DFT-r2SCAN gives Pt migration by the vacancy mechanism in Ru2Al3 in I4/mmm (on Ru's site, paired with a vacancy of Ru) a magnetic moment of Pt (in the lowest state) of 0 μB, a relaxation volume (in the lowest state) of -0.2 Å³, a shortest Pt-Al distance (in the lowest state) of 2.53 Å and a shortest Pt-Ru distance (in the lowest state) of 2.98 Å.